Calculated properties

Calculations on Ti3Co2PtGe3 (space group R32) with PBEsol yield a formation energy referenced to the P-6m2 phases of TiPtGe and TiCoGe of -2.765 meV atom⁻¹, a νH of 0.305, a longitudinal wave velocity of the polycrystalline aggregate of 5.662 km/s, an isotropic aggregate VS of 3.001 km/s and a θD from the mean sound velocity of 416.1 K.